Simulation summary

r2SCAN predicts that an In atom (bonded to 5 O; 3.94 Å from the defect) at interstitial H (charge +1; as a hydroxyl; nearest metals Ga at 2.4 Å, Zn at 2.4 Å, In at 3.1 Å, Ga at 3.3 Å and Ga at 3.3 Å) in low-density amorphous structure of InGaZnO$_4$ at 5.24 grams per cubic centimetre (remark: such values missed their lab check, which had only other elements; a learned potential made the glass) has a quadrupole coupling C_Q of ¹¹⁵In of 365 MHz and a field-gradient asymmetry η of 0.44.